Simulation summary

Formula  Space group  System  Theory  Remark  Result
CoCuAl₃  P3m1, #156  -  GGA-PBEsol  -  density of states within about 0.2 eV of the Fermi level 0.273 states/eV per atom
CsCl-type ScAg(110) slab  -  9.6 Å film  r2SCAN+rVV10  -  density of states within about 0.2 eV of the Fermi level 0.935 states/eV per atom
BaSi (barium monosilicide)  Cmcm, #63  -  GGA-PBE  -  density of states within about 0.2 eV of the Fermi level 0.304 states/eV per atom
rock-salt HfN  Fm-3m  (001) surface, 9.0 Å film  LDA (VWN)  -  density of states within about 0.2 eV of the Fermi level 0.441 states/eV per atom
Ge₃Si₂C(11-20) slab  P3m1, #156  5.6 Å film  PBE+D3(BJ)  -  density of states within about 0.2 eV of the Fermi level 0.257 states/eV per atom
gamma′-Ni₃Ga  -  -  GGA-PBEsol  -  density of states within about 0.2 eV of the Fermi level 0.932 states/eV per atom; mean Fermi velocity 2.365 10⁵ m/s; spin polarisation near the Fermi level -40.67 %; largest spin moment on one atom 0.258 μB
rhombohedral bismuth  -  -  LDA  doubtful  density of states within about 0.2 eV of the Fermi level 0.082 states/eV per atom
CoAl₆(010) slab  Immm, #71  5.6 Å film  r²SCAN  -  density of states within about 0.2 eV of the Fermi level 0.492 states/eV per atom
SrFe2As2  I4/mmm  (101) surface, 11.3 Å film  r²SCAN  doubtful  density of states within about 0.2 eV of the Fermi level 0.928 states/eV per atom
VSn2S6  C2/m  -  LDA  -  density of states within about 0.2 eV of the Fermi level 0.458 states/eV per atom; spin polarisation near the Fermi level 59.09 %; largest spin moment on one atom 0.813 μB
Tl  Im-3m  (111) surface, 12.6 Å film  RPBE  doubtful  density of states within about 0.2 eV of the Fermi level 0.494 states/eV per atom
AuAl(100) slab  P2₁/m, #11  6.4 Å film  PBE+D3(BJ)  doubtful  density of states within about 0.2 eV of the Fermi level 0.372 states/eV per atom
orthorhombic ditungsten carbide(001) slab  -  5.2 Å film  r2SCAN+SOC  doubtful  density of states within about 0.2 eV of the Fermi level 0.345 states/eV per atom
ScCuSi(10-10) slab  P-62m, #189  16.4 Å film  GGA-PBEsol  -  density of states within about 0.2 eV of the Fermi level 0.300 states/eV per atom
InSbTe₃  R3m, #160  sheet, 2 layers  LDA  doubtful  density of states within about 0.2 eV of the Fermi level 0.132 states/eV per atom
2H-tantalum disulfide  -  sheet, 3 layers  PBE+D3(BJ)  -  density of states within about 0.2 eV of the Fermi level 0.745 states/eV per atom
CrAu₃(111) slab  Pm-3m, #221  9.3 Å film  r²SCAN  doubtful  density of states within about 0.2 eV of the Fermi level 0.495 states/eV per atom
RuNiAl₂(110) slab  P4/mmm, #123  8.4 Å film  GGA-PBEsol  -  density of states within about 0.2 eV of the Fermi level 0.543 states/eV per atom
ZrTiSi4  F222  -  r²SCAN  -  density of states within about 0.2 eV of the Fermi level 0.331 states/eV per atom
Hf₂RuNi(110) slab  P4/mmm, #123  8.9 Å film  WC  -  density of states within about 0.2 eV of the Fermi level 0.805 states/eV per atom
In₂AlNSb₂(100) slab  I-4m2, #119  4.1 Å film  GGA-PBE  -  density of states within about 0.2 eV of the Fermi level 0.161 states/eV per atom
MgPb(001) slab  Pmma, #51  21.4 Å film  GGA-PBEsol  -  density of states within about 0.2 eV of the Fermi level 0.421 states/eV per atom
MnP-type zirconium monotelluride(001) slab  -  7.0 Å film  GGA-PBEsol  -  density of states within about 0.2 eV of the Fermi level 0.852 states/eV per atom
MgYRu(010) slab  Cmcm, #63  4.5 Å film  GGA-PBEsol  -  density of states within about 0.2 eV of the Fermi level 1.188 states/eV per atom